We ran r2SCAN on an O atom (bonded to 1 In and 2 Ga; 2.98 Å from the defect) at interstitial H (charge -1; as a hydroxyl; nearest metals Ga at 2.2 Å, Ga at 2.3 Å, In at 2.7 Å, Ga at 3.3 Å and Ga at 3.6 Å) in amorphous indium gallium oxide with an atomic In:Ga ratio of 1:5 (remark: not checked against measurements; a learned potential made the glass; the structure isn't a minimum in HSE06; it may ionize in a larger cell; metals trap two of the electrons, and in HSE06 such forms are almost never as stable as charge +1; without the cell's charged background, about 0.2 eV higher per unit of positive charge; with the core hole its sign may differ) and found that its initial-state O 1s binding-energy shift (relative to its element's mean in the defect-free film) is -0.19 eV and its initial-state O 1s binding-energy shift (relative to the same atom without the defect) is 0.03 eV.